Calculated properties

InPt3Rh in Cmcm by MACE-MPA-0 (machine-learned potential) → minimum optical phonon frequency ω_min at the Γ point (imaginary modes negative) 55.75 1/cm
AsOF in P21, neutral hydrogen in an interstitial position (H(i)), 36-atom cell, chemical potentials of the pure elements by HSE06+D3(BJ) (remark: doubtful: it includes the strain energy of another functional's geometry) → formation energy 1.04 eV
Al2Au2Sr in P4/nmm, (100) facet, 8.9 Å slab by DFT-r2SCAN → N(E) within ~0.2 eV of EF 0.451 states/eV per atom
CoMgF4 in Cmmm, substitutional oxygen impurity at the fluorine site (O(F)) (next to 1 Co and 2 Mg), 12.5% O doping, +1% biaxial strain in the (001) plane ({001} in the parent tetragonal cell) by WC (remark: doubtful) → calculated maximum gap around the Fermi energy 0.539 eV
Fr2ThI6 in P-3m1 by MS2 (remark: doubtful: it includes the strain energy of another functional's geometry) → ΔHf -1.58 eV atom⁻¹
HfAsP in P4/nmm, (100) facet, 14.3 Å slab by HISS (remark: doubtful: it includes the strain energy of another functional's geometry) → specific surface energy 1.50 J m⁻²
Ta2TiSe4 in C2/m by DFT-PBEsol → bulk modulus B 97 GPa
Cs4K4Te3Se in I4mm by DFT-HSE06 → ΔHf -1.15 eV atom⁻¹
EuHg3 in P63/mmc, (0001) surface, 5.0 Å film by MGGAC (remark: not the ground state) → E_vac − EF 3.67 eV
Pd2CoFe in I4/mmm, (100) facet, 7.5 Å slab by DFT-HSE06 (remark: doubtful: it includes the strain energy of another functional's geometry) → specific surface energy 1.73 J m⁻²
ordered YSc2In0.5Ga0.5C in I4/mmm by vdW-DF2 (remark: doubtful: differences from other cells or methods may come from unequal k-meshes, smearings or other settings) → Voigt–Reuss–Hill shear modulus 64.84 GPa, E_VRH 154.5 GPa
Ti3MoIr in Cmcm, (001) surface, 4.4 Å film by DFT-PBEsol → N(E) within ~0.2 eV of EF 0.916 states/eV per atom
MgCaBa3 in Cmcm by PET-MAD-S 1.6 (machine-learned potential) → ΔHf 0.02 eV atom⁻¹
PdCo6 in P-3m1 by MACE-MPA-0 (machine-learned potential) → bulk modulus B 192 GPa
SrYGa4 in I-4m2, Sc substituting for Sr, 1 in 5 by DFT-r2SCAN → substitutional energy -0.04 eV
ordered Mg0.5Cd0.5S in Pmc21, (110) facet, 14.1 Å slab by HISS+SOC → EA 3.50 eV